DFT results

Within DFT (r2SCAN), the Co-Cl pair (Co on Cu's site and Cl on Cu's site) in Cu (Fm-3m) (108-site supercell, 3.60 Å apart, on lattice sites 3.57 Å apart, sharing 4 host neighbours) is found to have a change in the relaxation volume on pairing of 0.1 Å³, a largest displacement of a host atom of 0.09 Å, a Bader charge of Co of 0.18 e, a shortest Co-Cu distance of 2.52 Å, a displacement of Co off the lattice site of 0.02 Å and a Bader charge of Cl of -0.60 e. The Al-P complex formed by replacing two Ru atoms with one Al and one P in ruthenium metal (P6_3/mmc) (cell with 96 lattice sites, actual separation 4.61 Å, nominal site separation 4.69 Å, 2 mutual host neighbours) was studied in DFT (r2SCAN), where its change in the relaxation volume on pairing equals 0.0 Å³, its largest displacement of a host atom equals 0.03 Å, its Bader charge of Al equals 1.99 e, its shortest Al-Ru distance equals 2.66 Å, its displacement of Al off the lattice site equals 0.00 Å and its Bader charge of P equals -0.35 e. Within DFT (r2SCAN), a pair of Ti atoms, each substituting for Rh, in rhodium metal (Fm-3m) (cell with 108 lattice sites, actual separation 2.89 Å, nominal site separation 2.69 Å, 4 mutual host neighbours) is found to have a change in the relaxation volume on pairing of 0.1 Å³, a largest displacement of a host atom of 0.04 Å, a Bader charge of Ti of 1.50 e, a shortest Ti-Rh distance of 2.60 Å and a displacement of Ti off the lattice site of 0.10 Å. Within DFT (r2SCAN), a pair of Mn atoms, each substituting for Mo, in molybdenum (Im-3m) (108-site supercell, 2.78 Å apart, on lattice sites 2.73 Å apart, sharing no host neighbours, parallel moments) is found to have a change in the relaxation volume on pairing of -0.2 Å³, a largest displacement of a host atom of 0.04 Å, a Bader charge of Mn of 0.23 e, a shortest Mn-Mo distance of 2.72 Å and a displacement of Mn off the lattice site of 0.02 Å.